DFT results

C20H16O2 [P-1] by r2SCAN+rVV10 shifted to the HSE06 gap → lowest photon energy with direct absorption coefficient α_dir ≥ 1 μm⁻¹ 2.95 eV, calculated absorption onset energy minus bandgap 0.03 eV, lowest photon energy with direct absorption coefficient α_dir ≥ 10 μm⁻¹ 3.12 eV, α_direct at λ = 589 nm 0.00 per μm, maximum theoretical PV efficiency for a 0.5-micrometer-thick absorber (direct absorption only) 5.2 %
LaAgSn2Se4 [P2/m] by r2SCAN+rVV10 → 4d-projected electron count per Ag site in the occupied bands 9.9, mean energy of the filled silver 4d states measured from the valence band edge -3.80 eV, 5d-projected electron count per La site in the occupied bands 1.8, 4f-projected electron count per La site in the occupied bands 0.2, mean energy of the filled lanthanum 4f states measured from the valence band edge -2.16 eV, 5s-projected electron count per Sn site in the occupied bands 1.9
Cs5As2Br12 [R-3m] by r2SCAN+rVV10 → density of states at the Fermi level 0.49 per eV per atom
orthorhombic Ag2Mg5Ba [No. 71] by DFT-r2SCAN → density of states at the Fermi level 0.62 per eV per atom
DyCo(CN)6·4H2O [Cmcm] by r2SCAN+rVV10 (remark: 4f levels left out) → E_above_hull 204 meV/atom, volumetric mass density 2.48 g/cm^3
orthorhombic FeMnP2 [No. 31] by DFT-r2SCAN → elastic constant C11 158 GPa, elastic constant C12 20.0 GPa, elastic constant C13 51.4 GPa, elastic constant C22 257 GPa, elastic constant C23 42.7 GPa, elastic constant C33 262 GPa
monoclinic AlAu6AgSr2 [No. 12] by DFT-r2SCAN → 4d-projected electron count per Ag site in the occupied bands 9.9, DOS-weighted average of E − E_F over occupied Ag 4d states -4.85 eV, 5d-projected electron count per Au site in the occupied bands 9.8, DOS-weighted average of E − E_F over occupied Au 5d states -4.71 eV, 3p-projected electron count per Al site in the occupied bands 2.6, DOS-weighted average of E − E_F over occupied Al 3p states -3.57 eV
monoclinic AlScBi2O6 [No. 14] by DFT-r2SCAN → elastic constant C11 273 GPa, elastic constant C12 157 GPa, elastic constant C13 134 GPa, elastic constant C22 246 GPa, elastic constant C23 120 GPa, elastic constant C33 292 GPa